Relaxed structures from a DFT study of Ru on W's site at the 1/2⟨111⟩ edge dislocation in W (Im-3m)

They can include metastable forms and reference structures, such as a clean host or a free molecule. Learned potentials proposed many of the starting structures, and made any amorphous part.

The defect in the dipole's cell (RuW608), relaxed in PBEsol with the first 428 atoms held:
609
Lattice="39.8148 0 0 0.4843 31.2347 -2.5757 0 0 7.7272" pbc="T T T"
W 0.711 15.689 -1.291
W 3.355 15.82 -1.294
W 6.01 15.929 -1.294
W 14.012 15.882 -1.284
W 8.679 15.984 -1.291
W 11.351 15.967 -1.287
W 27.293 19.743 -1.307
W 29.903 19.706 -1.28
W 32.508 19.807 -1.268
W 24.691 19.888 -1.308
W 22.074 20.048 -1.298
W 35.114 19.969 -1.275
W 37.748 20.111 -1.284
W 0.592 20.234 -1.29
W 19.429 20.182 -1.291
W 3.272 20.339 -1.292
W 16.762 20.297 -1.286
W 5.967 20.417 -1.292
W 11.377 20.444 -1.288
W 14.076 20.389 -1.286
W 8.672 20.455 -1.29
W 28.317 24.322 -1.302
W 25.301 24.433 -1.316
W 34.634 24.493 -1.264
W 22.467 24.559 -1.307
W 37.432 24.606 -1.277
W 0.388 24.712 -1.285
W 19.688 24.675 -1.297
W 3.152 24.807 -1.289
W 16.925 24.777 -1.291
W 5.909 24.88 -1.291
W 8.663 24.918 -1.29
W 11.415 24.911 -1.289
W 14.168 24.861 -1.289
W 28.538 28.661 -1.29
W 31.413 28.692 -1.287
W 25.661 28.755 -1.287
W 34.294 28.822 -1.287
W 22.781 28.905 -1.29
W 19.92 29.047 -1.291
W 37.164 28.962 -1.287
W 40.011 29.091 -1.287
W 3.028 29.21 -1.289
W 17.08 29.177 -1.29
W 5.849 29.31 -1.29
W 14.257 29.289 -1.29
W 8.653 29.368 -1.291
W 11.45 29.361 -1.29
W 31.744 24.36 -1.244
W 5.374 9.097 -0.057
W 7.901 9.272 -0.063
W 26.541 22.045 -0.076
W 0.574 0.068 -0.001
W 17.627 0.074 -0.002
W 3.426 0.197 -0.001
W 14.772 0.211 -0.003
W 6.273 0.311 -0.003
W 11.928 0.324 0
W 9.102 0.365 -0.002
W 34.573 4.195 0
W 37.372 4.295 -0.003
W 0.37 4.408 -0.006
W 3.21 4.536 -0.01
W 6.105 4.687 -0.01
W 12.079 4.715 -0.001
W 9.093 4.819 0
W 37.193 8.722 -0.002
W 39.901 8.827 -0.008
W 2.76 8.949 -0.023
W 10.375 9.293 0.041
W 37.052 13.234 0.002
W 39.701 13.363 0
W 2.523 13.502 -0.004
W 5.157 13.643 -0.005
W 7.801 13.742 -0.004
W 13.098 13.666 0.002
W 10.452 13.753 0
W 31.679 17.526 0.002
W 34.318 17.644 0.003
W 36.952 17.787 0.001
W 18.472 17.949 0.001
W 39.592 17.923 -0.003
W 2.43 18.047 -0.005
W 5.097 18.148 -0.005
W 15.82 18.071 0.002
W 7.779 18.21 -0.003
W 10.468 18.217 0
W 13.151 18.166 0.002
W 29.042 21.943 -0.008
W 23.981 22.227 -0.038
W 34.084 22.199 0.041
W 36.724 22.337 0.015
W 21.334 22.366 -0.014
W 18.644 22.481 -0.005
W 39.41 22.452 0.003
W 2.308 22.552 -0.002
W 5.031 22.632 -0.004
W 15.933 22.578 -0.001
W 7.758 22.681 -0.003
W 10.486 22.687 -0.001
W 13.212 22.651 0
W 27.516 26.477 0.012
W 30.499 26.459 -0.01
W 24.566 26.638 -0.007
W 33.462 26.607 0.008
W 21.699 26.785 -0.009
W 36.336 26.751 0.008
W 18.875 26.91 -0.005
W 39.164 26.873 0.003
W 2.158 26.983 0
W 16.072 27.02 -0.002
W 4.952 27.076 -0.002
W 7.733 27.134 -0.003
W 10.508 27.145 -0.002
W 13.285 27.104 -0.001
W 33.269 30.965 0
W 36.119 31.087 -0.002
W 38.972 31.217 -0.001
W 12.895 9.13 0.063
W 31.534 22.019 0.076
W 7.845 6.914 1.249
W 33.685 1.962 1.288
W 36.509 2.071 1.286
W 39.346 2.193 1.285
W 2.385 2.325 1.284
W 13.895 2.44 1.286
W 5.261 2.468 1.286
W 8.141 2.579 1.282
W 11.014 2.568 1.288
W 36.365 6.465 1.286
W 39.13 6.564 1.281
W 2.091 6.674 1.271
W 4.908 6.789 1.259
W 11.331 6.902 1.325
W 36.219 10.936 1.29
W 38.894 11.047 1.287
W 1.731 11.175 1.279
W 4.355 11.326 1.27
W 6.958 11.479 1.267
W 9.565 11.543 1.288
W 12.173 11.461 1.306
W 33.473 15.345 1.292
W 36.124 15.464 1.291
W 38.766 15.598 1.287
W 1.592 15.734 1.284
W 14.896 15.844 1.292
W 4.239 15.86 1.281
W 12.24 15.945 1.29
W 6.899 15.955 1.283
W 9.57 15.986 1.287
W 28.16 19.714 1.275
W 30.771 19.728 1.302
W 25.556 19.831 1.266
W 33.374 19.86 1.307
W 22.949 19.998 1.275
W 35.988 20.02 1.298
W 20.313 20.139 1.283
W 38.631 20.154 1.289
W 1.483 20.271 1.284
W 17.653 20.261 1.288
W 4.169 20.369 1.283
W 6.868 20.435 1.285
W 12.278 20.431 1.289
W 14.973 20.361 1.29
W 9.574 20.457 1.287
W 29.625 24.324 1.299
W 26.275 24.381 1.25
W 32.724 24.407 1.321
W 23.402 24.52 1.266
W 35.573 24.531 1.308
W 20.612 24.637 1.277
W 38.357 24.643 1.295
W 1.309 24.746 1.289
W 17.845 24.745 1.283
W 4.072 24.835 1.286
W 15.086 24.836 1.286
W 6.828 24.898 1.285
W 9.58 24.921 1.286
W 12.332 24.899 1.287
W 26.622 28.713 1.289
W 29.496 28.659 1.29
W 32.372 28.73 1.287
W 23.739 28.855 1.287
W 35.253 28.87 1.289
W 20.871 29.001 1.285
W 38.115 29.006 1.289
W 1.141 29.131 1.288
W 18.025 29.135 1.285
W 3.97 29.246 1.286
W 6.786 29.336 1.285
W 12.383 29.343 1.285
W 15.196 29.255 1.286
W 9.586 29.374 1.285
W 3.644 8.994 2.544
W 6.228 9.16 2.504
W 8.746 9.3 2.54
W 27.375 21.99 2.507
W 24.843 22.174 2.525
W 1.525 0.112 2.575
W 4.377 0.238 2.574
W 15.724 0.166 2.573
W 7.218 0.338 2.571
W 12.874 0.291 2.574
W 10.042 0.362 2.574
W 35.505 4.226 2.575
W 38.308 4.331 2.572
W 1.313 4.449 2.568
W 4.167 4.583 2.566
W 7.089 4.737 2.574
W 13.058 4.661 2.581
W 10.076 4.81 2.566
W 38.098 8.755 2.572
W 0.982 8.865 2.564
W 11.222 9.255 2.642
W 35.28 13.158 2.579
W 37.936 13.276 2.577
W 0.766 13.408 2.574
W 3.401 13.55 2.571
W 13.976 13.623 2.578
W 6.037 13.683 2.571
W 11.336 13.732 2.577
W 8.685 13.758 2.573
W 32.56 17.559 2.578
W 35.196 17.692 2.578
W 37.831 17.834 2.575
W 0.66 17.966 2.572
W 16.705 18.033 2.577
W 3.317 18.084 2.57
W 14.043 18.138 2.578
W 5.99 18.174 2.571
W 8.675 18.219 2.573
W 11.364 18.205 2.576
W 29.852 21.943 2.608
W 32.369 22.081 2.645
W 34.953 22.248 2.605
W 22.222 22.323 2.556
W 19.544 22.444 2.569
W 37.614 22.377 2.585
W 0.498 22.487 2.577
W 16.838 22.548 2.574
W 3.215 22.581 2.572
W 14.12 22.63 2.576
W 5.939 22.653 2.572
W 8.667 22.688 2.573
W 11.395 22.68 2.575
W 28.518 26.434 2.583
W 31.505 26.505 2.575
W 25.536 26.583 2.568
W 22.649 26.739 2.566
W 34.427 26.659 2.583
W 37.282 26.793 2.581
W 19.814 26.871 2.57
W 40.102 26.911 2.577
W 3.09 27.016 2.574
W 17.005 26.986 2.572
W 5.88 27.1 2.573
W 8.658 27.144 2.573
W 11.433 27.137 2.574
W 14.212 27.08 2.574
W 31.377 30.904 2.578
W 34.218 31.004 2.575
W 37.07 31.13 2.574
W 3.022 6.712 3.841
W 5.87 6.835 3.829
W 5.223 11.382 3.842
W 7.826 11.514 3.846
W 26.424 19.783 3.842
W 23.821 19.945 3.847
W 27.263 24.342 3.824
W 24.346 24.479 3.839
W 21.538 24.598 3.849
W 34.625 1.996 3.863
W 37.454 2.111 3.861
W 0.48 2.236 3.86
W 3.342 2.372 3.86
W 14.856 2.39 3.862
W 6.223 2.512 3.862
W 11.973 2.532 3.86
W 9.099 2.584 3.859
W 37.286 6.497 3.86
W 0.238 6.599 3.854
W 8.96 6.919 3.85
W 12.319 6.864 3.899
W 37.113 10.971 3.865
W 39.78 11.088 3.86
W 2.609 11.222 3.852
W 13.041 11.413 3.883
W 10.437 11.53 3.874
W 34.358 15.382 3.868
W 37.005 15.508 3.865
W 39.646 15.643 3.862
W 2.473 15.778 3.858
W 15.778 15.802 3.867
W 5.124 15.897 3.857
W 13.127 15.916 3.867
W 7.788 15.974 3.86
W 10.46 15.981 3.864
W 29.031 19.7 3.86
W 31.639 19.763 3.882
W 34.242 19.916 3.879
W 21.195 20.095 3.856
W 36.866 20.067 3.87
W 18.542 20.222 3.863
W 39.518 20.195 3.863
W 2.377 20.306 3.859
W 15.868 20.331 3.865
W 5.068 20.395 3.859
W 7.77 20.447 3.861
W 13.178 20.412 3.865
W 10.476 20.453 3.863
W 30.748 24.329 3.899
W 33.686 24.453 3.89
W 36.505 24.568 3.879
W 18.767 24.71 3.857
W 39.28 24.678 3.868
W 2.231 24.778 3.863
W 16.005 24.808 3.861
W 4.99 24.859 3.861
W 7.746 24.911 3.861
W 10.498 24.919 3.862
W 13.25 24.882 3.862
W 27.58 28.676 3.862
W 30.454 28.664 3.868
W 24.7 28.804 3.863
W 33.333 28.774 3.864
W 36.209 28.917 3.865
W 21.824 28.954 3.861
W 39.063 29.049 3.864
W 18.971 29.092 3.86
W 2.086 29.171 3.863
W 16.137 29.217 3.861
W 4.91 29.28 3.861
W 13.319 29.319 3.861
W 7.72 29.356 3.861
W 10.518 29.371 3.861
W 16.676 0.12 5.149
W 5.325 0.277 5.149
W 13.822 0.253 5.149
W 8.161 0.356 5.148
W 36.438 4.259 5.149
W 39.246 4.369 5.146
W 2.259 4.491 5.142
W 5.133 4.634 5.141
W 11.078 4.768 5.137
W 39.001 8.79 5.146
W 1.873 8.905 5.135
W 4.513 9.043 5.108
W 7.064 9.223 5.073
W 1.645 13.455 5.149
W 4.278 13.598 5.146
W 6.918 13.717 5.147
W 38.711 17.879 5.149
W 1.544 18.008 5.147
W 4.206 18.118 5.146
W 6.884 18.195 5.147
W 28.222 21.951 5.107
W 25.703 22.115 5.086
W 23.107 22.277 5.124
W 20.442 22.406 5.141
W 17.742 22.515 5.148
W 4.122 22.608 5.147
W 6.848 22.669 5.148
W 29.501 26.424 5.149
W 23.604 26.691 5.143
W 20.755 26.829 5.144
W 17.939 26.949 5.147
W 6.806 27.119 5.148
W 9.583 27.148 5.149
W 15.141 27.052 5.149
W 39.438 0.025 5.15
W 2.475 0.155 5.151
W 10.984 0.347 5.151
W 14.028 4.606 5.156
W 8.095 4.783 5.159
W 36.287 8.69 5.151
W 12.057 9.2 5.225
W 9.556 9.3 5.156
W 36.167 13.195 5.154
W 38.819 13.319 5.152
W 12.218 13.703 5.154
W 9.568 13.762 5.15
W 33.439 17.599 5.154
W 36.074 17.739 5.153
W 17.589 17.992 5.153
W 14.932 18.106 5.154
W 9.572 18.221 5.15
W 12.259 18.189 5.153
W 30.696 21.97 5.212
W 33.223 22.145 5.207
W 35.836 22.293 5.172
W 38.511 22.415 5.157
W 1.403 22.52 5.151
W 15.027 22.606 5.151
W 9.577 22.69 5.15
W 12.304 22.668 5.151
W 26.515 26.529 5.15
W 32.489 26.555 5.159
W 35.384 26.706 5.16
W 38.225 26.834 5.155
W 1.223 26.947 5.152
W 4.022 27.047 5.15
W 12.358 27.123 5.15
W 32.322 30.931 5.152
W 35.168 31.045 5.15
W 38.021 31.173 5.15
W 35.567 2.032 6.438
W 38.399 2.151 6.436
W 1.431 2.28 6.436
W 4.301 2.42 6.437
W 12.933 2.49 6.436
W 7.182 2.55 6.436
W 10.057 2.582 6.439
W 35.444 6.435 6.438
W 38.208 6.53 6.435
W 1.163 6.636 6.426
W 3.961 6.749 6.413
W 6.849 6.882 6.393
W 35.324 10.903 6.442
W 38.005 11.008 6.439
W 0.849 11.131 6.433
W 3.483 11.273 6.424
W 6.089 11.435 6.417
W 8.694 11.537 6.429
W 35.241 15.422 6.443
W 37.886 15.553 6.44
W 13.293 6.811 6.466
W 10.273 6.922 6.451
W 11.304 11.501 6.455
W 19.299 15.62 -1.288
W 16.66 15.758 -1.285
W 26.238 4.119 -0.002
W 29.011 4.097 0.001
W 31.788 4.123 0.001
W 23.455 4.195 0.001
W 20.663 4.301 0.005
W 17.842 4.416 0.004
W 14.992 4.553 0.006
W 23.566 8.638 -0.014
W 26.277 8.575 0.027
W 29.015 8.552 0.002
W 31.747 8.574 0.003
W 34.472 8.634 0.002
W 20.865 8.727 -0.004
W 18.158 8.838 0.007
W 15.49 8.967 0.025
W 29.022 13.02 0.001
W 31.712 13.047 0.002
W 23.665 13.133 -0.003
W 26.337 13.055 -0.005
W 34.389 13.123 0.003
W 21.011 13.245 0.001
W 18.366 13.383 -0.002
W 15.732 13.527 0.002
W 26.379 17.54 -0.004
W 29.028 17.479 -0.001
W 23.743 17.665 -0.005
W 21.111 17.812 -0.002
W 27.61 30.897 -0.001
W 30.434 30.887 0.002
W 24.773 30.991 0.001
W 21.92 31.125 0
W 25.275 1.927 1.289
W 28.078 1.873 1.289
W 30.874 1.888 1.288
W 22.459 2.028 1.289
W 19.625 2.154 1.288
W 16.772 2.291 1.288
W 28.093 6.327 1.292
W 30.847 6.333 1.289
W 25.348 6.353 1.282
W 33.605 6.383 1.289
W 19.833 6.535 1.293
W 22.61 6.455 1.299
W 17.059 6.645 1.299
W 14.251 6.765 1.31
W 25.421 10.838 1.28
W 28.114 10.786 1.29
W 30.823 10.795 1.289
W 33.528 10.847 1.291
W 22.742 10.892 1.293
W 20.057 11.02 1.287
W 17.403 11.149 1.292
W 14.777 11.299 1.301
W 25.469 15.325 1.283
W 28.135 15.261 1.286
W 30.807 15.268 1.289
W 22.818 15.44 1.283
W 20.179 15.574 1.285
W 17.54 15.713 1.29
W 18.58 0.028 2.575
W 27.161 4.109 2.576
W 29.935 4.1 2.577
W 32.714 4.143 2.577
W 24.384 4.169 2.576
W 21.593 4.261 2.576
W 18.784 4.375 2.579
W 15.947 4.505 2.583
Ru 24.476 8.614 2.574
W 27.209 8.56 2.576
W 29.929 8.555 2.58
W 32.653 8.59 2.578
W 21.751 8.694 2.575
W 35.38 8.661 2.577
W 19.052 8.8 2.577
W 16.378 8.921 2.593
W 13.754 9.07 2.624
W 27.229 13.034 2.574
W 29.919 13.022 2.577
W 24.553 13.099 2.572
W 32.605 13.067 2.578
W 21.893 13.208 2.572
W 19.245 13.337 2.574
W 16.609 13.478 2.577
W 27.26 17.51 2.573
W 29.912 17.484 2.576
W 24.62 17.62 2.571
W 21.989 17.764 2.573
W 19.353 17.904 2.576
W 28.553 30.882 2.576
W 25.72 30.954 2.576
W 22.871 31.078 2.577
W 20.017 31.218 2.575
W 26.211 1.901 3.864
W 29.009 1.871 3.865
W 31.809 1.907 3.864
W 23.4 1.991 3.864
W 20.571 2.11 3.864
W 17.726 2.244 3.864
W 29.012 6.323 3.864
W 31.767 6.345 3.866
W 23.508 6.399 3.871
W 26.247 6.364 3.855
W 34.522 6.407 3.864
W 20.756 6.502 3.863
W 17.987 6.608 3.872
W 15.193 6.724 3.883
W 26.302 10.791 3.852
W 29.018 10.784 3.863
W 31.726 10.808 3.867
W 23.62 10.889 3.865
W 34.425 10.873 3.867
W 20.949 10.98 3.859
W 18.286 11.104 3.866
W 15.649 11.246 3.874
W 26.356 15.296 3.859
W 29.025 15.254 3.863
W 31.697 15.287 3.866
W 23.701 15.398 3.858
W 21.058 15.53 3.861
W 18.419 15.667 3.864
W 28.082 4.104 5.148
W 22.678 8.665 5.124
W 28.122 13.019 5.147
W 25.443 13.073 5.147
W 20.126 13.293 5.148
W 28.144 17.489 5.149
W 25.499 17.576 5.147
W 22.866 17.716 5.148
W 26.667 30.92 5.15
W 25.311 4.143 5.151
W 30.861 4.109 5.153
W 22.524 4.223 5.154
W 33.643 4.167 5.152
W 19.722 4.335 5.154
W 16.897 4.46 5.158
W 25.387 8.592 5.163
W 28.1 8.555 5.157
W 30.835 8.562 5.154
W 33.564 8.61 5.154
W 19.956 8.762 5.153
W 17.264 8.878 5.162
W 14.618 9.017 5.187
W 30.815 13.031 5.154
W 33.498 13.094 5.155
W 22.776 13.175 5.15
W 17.486 13.43 5.151
W 14.855 13.576 5.154
W 30.795 17.499 5.153
W 20.233 17.858 5.151
W 29.492 30.879 5.152
W 23.823 31.035 5.152
W 20.968 31.17 5.152
W 27.145 1.885 6.441
W 29.941 1.876 6.439
W 32.745 1.933 6.44
W 24.339 1.956 6.439
W 21.515 2.069 6.44
W 18.677 2.199 6.441
W 15.815 2.34 6.439
W 27.179 6.334 6.44
W 29.93 6.325 6.442
W 24.429 6.388 6.44
W 32.685 6.363 6.441
W 21.674 6.469 6.441
W 18.91 6.57 6.445
W 24.52 10.848 6.436
W 27.216 10.796 6.439
W 29.921 10.787 6.441
W 32.627 10.825 6.442
W 21.837 10.944 6.436
W 19.17 11.061 6.439
W 16.525 11.195 6.447
W 27.244 15.273 6.436
W 29.915 15.256 6.439
W 32.585 15.313 6.443
W 24.584 15.362 6.434
W 21.938 15.483 6.435
W 16.13 6.686 6.455
W 13.907 11.356 6.457
